compound & symmetry & method & remark & formation energy referenced to the P-6m2 phases of V$_3$Mn$_3$Sn$_2$ and Ta$_3$Mn$_3$Sn$_2$ [meV per atom] \\
\hline
Sn$_2$Mn$_3$V$_2$Ta & Amm2, orthorhombic & LAK & doubtful: it includes the strain energy of another functional's geometry & -30.18 \\